Calculations on a sheet of VCr3O4Br4 with DFT-PBE yield a largest spin moment on one atom of 2.470 μB. With DFT-PBE, we obtain for MnS (#119) a largest spin moment on one atom of 3.840 μB. Experiment gives MnS (α, Fm-3m) an ordered moment of 5 μB (for Mn, 4.2 K).